Simulation summary

r²SCAN gives AgAl₃As₂Te₂ (112) in Fmm2, orthorhombic a surface energy γ of 0.51 J/m².
PBEsol predicts that Nb₅Ga₃ (101) in I4/mcm, tetragonal has an electron work function of 4.11 eV.
Boltzmann equation in the hybrid HSE06 gives Mg2ZnAs2 in P3m1 an off-diagonal share of the lattice thermal conductivity at room temperature in an HSE06 BTE calculation of 12.87 %, a max/min LTC anisotropy at room temperature (DFT-HSE06 + BTE) of 1.64, a lowest directional lattice thermal conductivity at room temperature from the Boltzmann transport equation with HSE06 of 1.21 W m⁻¹ K⁻¹, a mean frequency-normalised phonon linewidth at room temperature from HSE06 Boltzmann transport of 4.34 % and a HSE06 lattice thermal conductivity κ_lat at room temperature, averaged over x, y and z of 1.73 W m⁻¹ K⁻¹.
HSE06 gives huntite-type NdAl₃(BO₃)₄ (remark: 4f levels left out) a calculated energy band gap of 7.13 eV.
r²SCAN predicts that Cd₃TeS₂ in Cc, monoclinic has a lattice thermal conductivity along the most conductive direction at room temperature (BTE, r2SCAN) of 4.55 W m⁻¹ K⁻¹.
Meep, on PBEsol predicts that Hf2RuAl3 in P63/mmc (gap: HSE06) has a mask ΔBF between two pitches of 6.1 nm and a dense-line contrast of the mask of 94.2 %.
r²SCAN gives Mg₂CdTe₃ in Cc, monoclinic a lattice thermal conductivity κa at room temperature from r2SCAN BTE calculations of 5.20 W m⁻¹ K⁻¹, a κph(300 K) parallel to b from the Peierls–Boltzmann equation at the r²SCAN level of 4.75 W m⁻¹ K⁻¹, a κL along c at room temperature (r2SCAN-BTE) of 5.38 W m⁻¹ K⁻¹, a cutoff MFP giving half of the total lattice thermal conductivity at room temperature by the BTE with the r2SCAN meta-GGA of 177.8 nm, an average LTC at room temperature excluding isotope scattering, from r2SCAN Boltzmann transport calculations of 5.12 W m⁻¹ K⁻¹ and a proportion of heat-carrying phonon scattering due to four-phonon interactions in an r2SCAN BTE calculation at room temperature of 16.5 %.
r2SCAN with the coupling to phonons predicts that RhPd₃Bi₈ in P2/m, monoclinic has a γ (r2SCAN) of 18.31 mJ/(mol K²).